CN₄Ta₃Zr₂ (P3m1)
functional: HSE06
enthalpy of formation: -1.08 eV atom⁻¹